Within HSE06 on r2SCAN geometries, P63mc AlN containing 1.3×10²¹ cm⁻³ of Te_N substitutional defects (2.78% of N sites) (q = 0 dopants in a periodic supercell, undoped-host r2SCAN lattice parameters, site symmetry C_s, scalar-relativistic) (remark: not checked against measurements; the valence band edge is ill-defined) is found to have a theoretical centroid of the second-lowest majority-spin impurity band in the band gap, measured from the valence band maximum of 0.80 eV, a theoretical minimum energy of the second-lowest majority-spin defect band within the gap, measured from the valence-band edge of 0.59 eV, a theoretical upper edge of the second-lowest majority-channel impurity band within the gap, above the valence-band edge of 1.10 eV, a filling of the second-lowest majority-spin impurity band in the gap of 100 %, a percentage of the second-lowest majority-spin gap impurity band residing on the Te atom of 42 % and a contribution from atoms neighbouring the Te impurity to the second-lowest-lying majority-spin defect band in the gap of 7 %.